{"compound": "TiMnIr6", "space_group": "P4/mmm, no. 123", "method": "r2SCAN", "unscreened plasma frequency [eV]": 4.43, "root mean square (RMS) electron velocity on the Fermi surface [×10⁵ m/s]": 3.70, "interconnect figure of merit ρλ [×10⁻¹⁶ Ω m²]": 10.4, "smallest principal plasma frequency [eV]": 4.23, "largest principal plasma frequency [eV]": 4.80, "product of bulk resistivity and mean free path (ρ0λ) along the optimal axis [×10⁻¹⁶ Ω m²]": 8.78}